Computed values

formula & symmetry & system & functional & Bader charge on Fe at the saddle point [e] & μ(Fe) at the transition state [Bohr magnetons] & relaxation volume ΔV_rel at the transition state [Å³] & closest Fe-W contact in the saddle-point configuration [Å] \\
\hline
tungsten & Pm-3n, #223 & vacancy-mediated Fe diffusion, substituting for W, as a complex with a vacant W site & DFT (r2SCAN) & 0.01 & 2.46 & -9.9 & 2.47 \\